Sb2Se2ICl (C2/m); BEEF-vdW; ΔEf: -0.51 eV atom⁻¹
Ga3Al2N4Sb (R3m); SevenNet-l3i5 (machine-learned potential); ΔEf: -0.64 eV atom⁻¹
Tl3In2I5 (C2/m); BLYP (remark: doubtful: it includes the strain energy of another functional's geometry); ΔEf: -0.75 eV atom⁻¹
defect chalcopyrite CdAl2Se4; vdW-DF3-opt2; ΔEf: -0.81 eV atom⁻¹
ordered Mg0.5Hg0.5Te (P3m1); PET-MAD-S 1.6 (machine-learned potential); ΔEf: -0.65 eV atom⁻¹
TiWN2 (Pmm2); hybrid DFT (HSE06) (remark: doubtful: it includes the strain energy of another functional's geometry); ΔEf: -1.13 eV atom⁻¹
KNa2LaI6 (R3); r2SCAN+D3(BJ); ΔEf: -1.84 eV atom⁻¹
HfNbRuN3 (P312); optB86b-vdW; ΔEf: -0.89 eV atom⁻¹
AgInZrSe3 (P21/m); DFT (r2SCAN); ΔEf: -0.91 eV atom⁻¹
HfZr4Cu (P4/mmm); PET-OMAD-S (machine-learned potential); ΔEf: -0.04 eV atom⁻¹
Ba5Sb2OTe (P4/mmm); DFT (PBEsol); ΔEf: -1.59 eV atom⁻¹
CuAuCdSiTe4 (I-4); r2SCAN+D3(BJ); ΔEf: -0.16 eV atom⁻¹
Pb2NiF6 (P-3); DFT (LDA) (remark: doubtful: it includes the strain energy of another functional's geometry); ΔEf: -2.21 eV atom⁻¹
ScCN2F (Cmcm); DFT (LDA); ΔEf: -1.75 eV atom⁻¹
InAlBP3 (Pmn21); SCAN (remark: doubtful: it includes the strain energy of another functional's geometry); ΔEf: -0.30 eV atom⁻¹
Ca4Ir3RhAg2 (Cm); DFT (PBEsol); ΔEf: -0.25 eV atom⁻¹
HfMoGe4 (C2/m); DFT (PBEsol); ΔEf: -0.32 eV atom⁻¹
Cu6TaVSe8 (P-4m2); PET-OMat-S (machine-learned potential); ΔEf: -0.50 eV atom⁻¹
Sn4SSe2Te (P2/m); DFT (LDA); ΔEf: -0.40 eV atom⁻¹
InAl2PN2 (P3m1); DFT (PBEsol); ΔEf: -0.55 eV atom⁻¹
Cd3SSeTe (Imm2); DFT (LDA); ΔEf: -0.50 eV atom⁻¹
ZnSc2SnN4 (I-4); hybrid DFT (HSE06); ΔEf: -0.85 eV atom⁻¹
YGaOSe2 (P4/nmm); hybrid DFT (HSE06); ΔEf: -1.90 eV atom⁻¹
CaAgGa2Ge (I4mm); DFT (PBEsol); ΔEf: -0.38 eV atom⁻¹